{"compound": "HgBiSb", "space_group": "Cm", "method": "r2SCAN+rVV10", "net magnetic moment μ [μB/atom]": 0.00}
{"compound": "(101)-oriented ZrNi2Al4Si surface", "space_group": "I4/mmm", "system": "spin-restricted", "method": "r2SCAN+rVV10", "work function φ [eV]": 4.55}